Computed values

When SnPtTe2S2 (P-1) is calculated with OFR2 (remark: doubtful: it includes the strain energy of another functional's geometry), the ΔH_mix relative to SnPtTe4 (C2/m) and SnPtS4 (C2/m) is 44.55 meV/atom.
When SrSbO2Cl (P2_1/m) is calculated with SevenNet-0 (machine-learned potential), the minimum optical phonon frequency ω_min at the Γ point (imaginary modes negative) is 61.44 cm-1.
We ran GAM on Fe3Co2Ni3 (P4mm) and found that its calculated energy gap is 0.00 eV.
When ThZrTiO6(010) (Cm) (7.8 Å film) is calculated with HSE, the electron affinity χ is 2.08 eV.